crystal & space group & case & functional & remark & result \\
\hline
tetragonal strontium titanate & - & technetium atom occupying a titanium lattice site (Tc_{Ti}), charge +2, spin 1/2, about C1 symmetry, nucleus: O with 1 Tc at 1.87 Å, 1 Ti at 2.13 Å and 2 Sr at 2.73 to 2.75 Å, 1.87 Å from the atom with the most spin & PBEsol on HSE06 geometries & some of the distortion may be the host's own; the sign means little, as η is near 1 & electric quadrupole interaction constant eQV_zz/h of O-17 2.36 MHz \\
gas-phase ion-pair formation e⁻ + Se(NMe2)2 → Se(NMe2)⁻ + NMe2⁺ (rearranged) + e⁻ & - & - & ωB97M-V//ωB97X-D3(BJ) & not checked against measurements & thermodynamic energy threshold E_thr at 0 K 6.13 eV \\
OH- and H-passivated Si(100)-2×1 (one of each per dimer, OH lining one side of the row and H the other) & - & Si atom (in Cl4Si2; bonded to Cl and Si, and to 2 O of the surface) of the adsorbed product of the step O-H* + O-Si(SiCl3)Cl2* → (O)2Si(SiCl3)Cl* + HCl (earlier: Si2Cl6 binds at O-H and loses Cl as HCl; SiCl3 = trichlorosilyl), surface concentration Γ = 0.85 nm⁻² & r²SCAN+rVV10 & the surface is metastable, as it has a lower form; the product may have lower forms & d(Si–Cl) 2.05 Å; bond length d(Si-Si) 2.33 Å; Si–O(surf) bond length 1.63 Å; z coordinate relative to the highest non-hydrogen atom of the slab without adsorbate 0.8 Å \\
β-Si3N4(0001) with surface densities of 6.0 nm⁻² for NH2 and 6.0 nm⁻² for NH & - & band of the umbrella of CH3 bonded to O (2 modes per cell) at the reacting site after the step N-H* + SiPh(OMe)3 → N-SiPh(OMe)2* + MeOH, simulation cell of 1.5 nm² & r²SCAN+rVV10 & not checked against measurements; the product may have lower forms & integrated IR absorption intensity per cell, polarised along the surface normal 1.4 km/mol \\
tetragonal MgSe2Zn & P-4m2, tetragonal & niobium atom occupying a zinc lattice site (Nb_{Zn}), chemically ordered alloy & DD-RSH-CAM & - & spectral width of the emission at T = 300 K (e⁻ capture, initial q = +2) 0.36 eV \\
(101) surface of α-cristobalite SiO2 with 4.9 Q³ silanols/nm² & - & band of the bend of OH bonded to Si (mixed with the Si-O stretch of OH bonded to Si; the 3rd highest in wavenumber of 3 such; 2 modes per cell) at the reacting site before the step Sn-O-H* + HfCl4 → Sn-O-HfCl3* + HCl (earlier: SnCl4 binds at O-H and loses Cl as HCl, then H2O replaces the grafted group's Cl with OH, releasing HCl (three times)), simulation cell of 1.6 nm² & rev-vdW-DF2 & such values missed their lab check in r2SCAN+rVV10 & intensity-weighted ⟨ν̃_harm⟩ 863 cm^-1 \\
gallium nitride & - & germanium-lithium pair (Ge_{Ga}–Li_{Ga}), charge 0, spin 1/2, about Cs symmetry, nucleus: N with 4 Ga at 1.94 to 1.96 Å, 2.99 Å from the atom with the most spin, mean of 2 alike & DD-PBE0 on HSE06 geometries & - & a_iso(¹⁴N) 3.78 MHz; ¹⁴N anisotropic hyperfine constant b (A∥ = a + 2b) 2.65 MHz; quadrupolar coupling constant CQ for nitrogen-14 0.23 MHz; spin-up minus spin-down electron count in the atom's Voronoi cell 0.047 electrons \\
A-type lanthanum oxide & - & germanium-nitrogen pair (Ge_{La}–N_{O}), charge +3, spin 1/2, on the O site with 4 La at a mean 2.39 Å, about C1 symmetry, nucleus: La with 7 O at 2.39 to 2.75 Å, 5.37 Å from the atom with the most spin & r²SCAN on HSE06 geometries & the isotropic part lacks core polarization & ¹³⁹La isotropic hyperfine coupling constant 10.3 MHz; anisotropic ¹³⁹La hyperfine coupling constant b (A∥ = a + 2b) 2.45 MHz \\
dimerized Ge(100)-(2×1) with one terminal Ge-Br bond per dimer atom & - & etch step (*Ge)2GeBr2 + H2O(g) → (*Ge)GeBr2(OH) + *GeH (H2O breaking the Ge-Ge back bond; once the site has reacted with 1 Br2), in-plane cell area of 1.28 nm² & HSE06-D3(BJ)//r²SCAN+rVV10 & includes the strain of a crowded layer; its k-points omit Γ, so the gap may be too wide; one ligand starts as a bridge to another atom & calculated initial thin-slab band gap including surface states 1.41 eV; E_HOMO − E_vac of the slab before reaction -6.20 eV; lowest unoccupied level of the slab relative to the vacuum level before reaction -4.79 eV \\
enol Hhfac adsorbed on bare Cu(100) & - & non-dissociative adsorption, θ = 0.99 nm⁻² & r²SCAN+rVV10 & this method missed its lab check & E_ads (negative for stable adsorption) -1.60 eV \\
monoclinic zirconia & - & selenium atom occupying an oxygen lattice site (Se_{O}), charge -1, spin 1/2, on the O site with 3 Zr at a mean 2.09 Å, about C1 symmetry, nucleus: O with 4 Zr at 2.15 to 2.27 Å, 2.27 Å from the atom with the most spin & r²SCAN on HSE06 geometries & in a test radical the isotropic part was over 25% off the all-electron value & isotropic hyperfine interaction with the oxygen-17 nucleus -0.17 MHz; ¹⁷O anisotropic hfi parameter (A∥ − a)/2 -1.88 MHz \\
clean Mo(110) surface & - & surface Mo atom (bonded to 10 Mo, and to Ni and C of the adsorbate; 0.1 Å above the adsorbate-free surface's top heavy atom) beside reacted NiCp2 (split into C10H9Ni (on Mo) and H (on Mo)), surface concentration Γ = 0.89 nm⁻² & r²SCAN on r²SCAN+rVV10 geometries & other products may be lower & ground-state QTAIM charge of Mo 0.20 e; q_Bader(Mo) with the core hole (hole charge included) -0.25 e \\
gaseous Si(CH2tBu)F3 & - & name: trifluoro(neopentyl)silane & binary-encounter-Bethe (BEB) theory on G0W0 levels//ωB97X-D3(BJ) & not checked against measurements & σ_ion (total, electron impact, 100 eV) 19.1 Å²; σ_ion (total, electron impact, 200 eV) 15.9 Å²; σ_ion (total, electron impact, 500 eV) 9.68 Å²; σ_ion (total, electron impact, 1000 eV) 5.97 Å² \\
zinc oxide & - & nickel atom occupying a zinc lattice site (Ni_{Zn}), N↑ − N↓ equivalent to 3 μB at q = +1 and 2 μB at q = 0 & HISS & such values missed their lab check & vertical PL energy, conduction band electron captured by the defect at q = +1 1.25 eV; Franck-Condon photoionization energy for electron release from charge 0 3.34 eV; photon energy of vertical emission on hole capture at charge 0, if radiative 0.12 eV; vertical photoionisation energy for hole release from charge state +1 2.21 eV \\
SiO2 model cluster Si(OH)F2-OSiH3 at the third transition state of its silicon–oxygen bond cleavage by H3PO4 in aqueous medium & - & no further explicit waters, etchant at 1 mol/L, associative path; at this point: Si-O breaks & B3LYP-D4/C-PCM & - & silicon–oxygen separation along the bond to the leaving group 2.176 Å; imaginary-mode frequency νi (magnitude) 98 cm^-1 \\
tetragonal Al3Os2 & I4/mmm, tetragonal & self-supporting film (orientation (110), thickness 2.2 nm), conduction along [1-1-1] at 300 K, 10 atomic planes thick & RPBE on rescaled r²SCAN geometries & not checked against measurements & ballistic electrical conductance per unit width with a rigid -0.2 eV shift of the Fermi level 11.2 G₀/nm; ballistic electrical conductance per unit width with a rigid -0.1 eV shift of the Fermi level 9.58 G₀/nm; ballistic electrical conductance per unit width with a rigid +0.1 eV shift of the Fermi level 7.56 G₀/nm; ballistic electrical conductance per unit width with a rigid +0.2 eV shift of the Fermi level 6.77 G₀/nm \\
antipolar orthorhombic (Pbca) ZrO2 with N on 1.56% of the anion sites and F on 1.56% of the anion sites & - & Zr32O62NF periodic cell, no epitaxial constraint, relaxed lattice & r2SCAN & not checked against measurements & energy referenced to the polar Pca21 structure -8.5 meV per formula unit \\
Ni3Si & Pm-3m & Cr on Si's site, rich limits set by the pure elements or spontaneous vacancies, ignoring other compounds & RPBE on r²SCAN geometries & not checked against measurements & Cr impurity formation energy in the Ni-rich limit, referenced to bulk Cr 0.30 eV; Cr impurity formation energy in the Si-rich limit, referenced to bulk Cr 2.00 eV \\
a regular Si-Si bond near the interface of SiO2 on relaxed Si0.5Ge0.5(001) & - & 0.7 Å into the Si0.5Ge0.5 from interface 2, total charge 0, reaction: Si-Si + HF → Si-F + H-Si & HSE06 & one path at one site in one model; not checked against measurements & activation barrier in the forward direction 1.65 eV; energy of the transition state relative to the final state 1.74 eV; ΔE_rxn -0.09 eV \\
cubic cobalt aluminide & Pm-3m, cubic & isotropic in-plane tensile strain, (111) orientation, out-of-plane lattice spacing optimized & r2SCAN & run without spin, though a magnetic state lies lower at the highest stress & out-of-plane strain at 24% biaxial strain -4.5 % \\
the aqueous cleavage of the Ti-O bond of Ti(OH)3-OTi(OH)3 (a cluster model of TiO2) by HF2⁻ & - & 2 further explicit waters, etchant at 1 mol/L, a path on which the metal first binds the new group & ωB97M-V/C-PCM//B3LYP-D4 & this method missed its lab check; the metal has fewer neighbors than in many solids, so may react far more easily than its film; the metal may hold too few waters; ωB97M-V's barriers on metals are below measured ones; forms with a further bridge, which can be much lower, were left out & Gibbs free energy barrier at 25 °C (largest rise from the reactants or any preceding minimum) 45.3 kJ/mol; log₁₀(k_TST/s⁻¹) per bond (25 °C, [etchant] = 1 M) 4.9 \\
silicon monovacancy near the interface of HfSiO4 with the (001) face of silicon & - & at a depth of 1.8 Å in the Si from interface 1, between its upper (001) surface and HfSiO4, site bound to 4 Si & HISS & one site in one model; a metastable level in HSE06; a nearby site is lower; a lower state of another sort isn't counted; the defect moves or rebonds away from this site; its rebonding leaves an atom further out short of a bond; not converged with the cell's size; the same calculation in HSE06 missed its lab check & thermodynamic transition level ε(-1/-2) relative to the Si valence band maximum 1.27 eV \\
2H-molybdenum disulfide & P63/mmc, hexagonal & chlorine-nitrogen pair (Cl_{S}–N_{S}), 2H polytype, at the measured lattice, charge 0, C3v symmetry, local vibrational mode: the 3rd highest of 3, mostly of atoms other than the defect's N, in a phonon gap & r2SCAN & its lab check passed, but had no case like this & harmonic wavenumber 258 cm^-1; harmonic vibrational frequency with the defect's ¹⁴N replaced by ¹⁵N 258 cm^-1 \\
aqueous cleavage of the Ge-O bond of Ge(GeH3)(OH)2-OGeH3 (a cluster model of germanium's native oxide) by acid hydrolysis with H3O⁺ & - & plus 3 explicit H2O, etchant conc. 1 M, proceeding associatively & PBE0-D3(BJ)/SMD//B3LYP-D4 & this method missed its lab check; probably too high, as the hydronium must stay beside the bond & Gibbs free energy barrier at 25 °C (largest rise from the reactants or any preceding minimum) 43.6 kJ/mol; log₁₀(k_TST/s⁻¹) per bond (25 °C, [etchant] = 1 M) 5.2 \\